DFT results

| crystal | symmetry | functional | result |
|---|---|---|---|
| Ag5Cr2F12 | C2/m, no. 12 | r2SCAN+U | elastic constant (C44) 7.2 GPa; elastic constant (C55) 8.9 GPa; elastic constant (C66) 15.0 GPa; elastic constant (C15) 11.5 GPa; elastic constant (C25) 3.4 GPa; elastic constant (C35) -3.0 GPa |
| Mn3PtO8 | R-3m, no. 166 | r2SCAN+U+rVV10 | elastic constant (C11) 345 GPa; elastic constant (C12) 76.0 GPa; elastic constant (C13) 27.4 GPa; elastic constant (C33) 51.4 GPa; elastic constant (C44) 15.1 GPa; elastic constant (C14) 3.6 GPa |
| monoclinic CuF2 | P21/c | r²SCAN | elastic constant (C44) 77.2 GPa; elastic constant (C55) 32.1 GPa; elastic constant (C66) 32.3 GPa; elastic constant (C15) -14.2 GPa; elastic constant (C25) -4.3 GPa; elastic constant (C35) -26.8 GPa |
| Nb21S8 | I4/m, no. 87 | r²SCAN | elastic constant (C11) 292 GPa; elastic constant (C12) 155 GPa; elastic constant (C13) 130 GPa; elastic constant (C33) 317 GPa; elastic constant (C44) 89.1 GPa; elastic constant (C66) 75.3 GPa |